[r²SCAN] (010) PbNi11Zr36N12 surface (space group Pmm2, no. 25), without spin polarization: surface energy = 2.04 J/m2
[r²SCAN+rVV10] PbTiO4 (space group C2/c): density = 7.76 g/cm³, energy above competing phases = 61 meV/atom, cohesive energy = 5.38 eV/atom